Simulation summary

formula, symmetry, case, functional, computed energy band gap [eV]
Ti4GaAlN2, P-6m2, -, PBEsol+DMFT, 0.00
hafnium molybdenum silicide HfMo2Si6, No. 21, -, AM05, 0.00
Ba2CaNbO6, C2/m, "-4.5% uniaxial strain along [100], other dimensions held", r2SCAN meta-GGA, 0.00
CdHgZn2Se4, P3m1, at 4 GPa, AM05, 0.29
ordered Ta0.5Nb0.5As2, No. 1, -, rev-vdW-DF2, 0.00
aluminum niobium oxide AlNbO4, No. 13, -, GW (G0W0@PBEsol), 4.94
Y10PN, P2/m, +3% biaxial strain in the (001) plane, AM05, 0.00
B2NP, No. 156, -, HSEsol, 0.86
MgZn3Se3Te, No. 38, "(001) biaxial strain, ε = +3%", r2SCAN meta-GGA, 1.70
Ti4Mo4C3N, No. 107, -, HSE06 hybrid DFT, 0.00
magnesium lanthanum copper phosphide MgLaCuP2, No. 156, "(11-20) biaxial strain, ε = -1.6%", DFT (PBEsol), 0.45
As4Se4Br3Cl, Cm, on the lattice of Sb4Se4Br3Cl, HSE06+D3(BJ), 1.27